Calculated properties

At the HSE06 level, a neutral Sb self-interstitial in ordered In0.75Ga0.25Sb (Pmm2) (32-site supercell) shows a calculated largest eigenvalue gap in the neighborhood of the Fermi level of 0.350 eV and a calculated HOMO-LUMO energy gap ΔEHL of 0.000 eV.
At the LDA level, Cu incorporated on the Mg sublattice in In2MgGeN4 (I-42m) (1 out of 5) (remark: doubtful: the run may have ended in a false, metastable or unconverged electronic or spin state) shows a calculated largest eigenvalue gap in the neighborhood of the Fermi level of 0.268 eV and a calculated HOMO-LUMO energy gap ΔEHL of 0.000 eV.
According to BEEF-vdW, Ge substituting for Bi in CsLi2BiBr6 (R-3) (1 in 4) has a calculated largest eigenvalue gap in the neighborhood of the Fermi level of 2.451 eV and a calculated HOMO-LUMO energy gap ΔEHL of 0.167 eV.
According to r²SCAN, In incorporated on the Zn sublattice in Bi2ZnBa2 (C2/c) (1 out of 6) has a calculated largest eigenvalue gap in the neighborhood of the Fermi level of 0.266 eV and a calculated HOMO-LUMO energy gap ΔEHL of 0.000 eV.
At the HSE06 level, Rb2TeBr4I2 (I4/m) shows a calculated largest eigenvalue gap in the neighborhood of the Fermi level of 2.353 eV and a calculated HOMO-LUMO energy gap ΔEHL of 2.353 eV.
Experiment gives MgTiO3 (geikielite, R-3) a band gap of 3.7 eV. At the r2SCANh level, LiNbO3-type MgTiO3 (R3c) shows a calculated largest eigenvalue gap in the neighborhood of the Fermi level of 4.842 eV and a calculated HOMO-LUMO energy gap ΔEHL of 4.842 eV.
At the LDA level, ScSi2TaO8 (I-4) shows a calculated largest eigenvalue gap in the neighborhood of the Fermi level of 3.526 eV and a calculated HOMO-LUMO energy gap ΔEHL of 3.526 eV.
According to r2SCAN+rVV10, IrLi2Na2O4 (C2/m) has a calculated largest eigenvalue gap in the neighborhood of the Fermi level of 1.392 eV and a calculated HOMO-LUMO energy gap ΔEHL of 0.045 eV.